DFT results

SrNb2O3(PO4)2 (space group R-3m), electrons by r²SCAN+SOC => (S²σ/τ)_max at T = 300 K 30 ×10¹⁰ W/(m K² s), (S²σ/τ)_max at T = 600 K 62 ×10¹⁰ W/(m K² s), (S²σ/τ)_max at T = 900 K 84 ×10¹⁰ W/(m K² s)
V2ZnCuO7 (space group C2, monoclinic) by DFT-r2SCAN => cv at 298 K 0.593 J/(g K)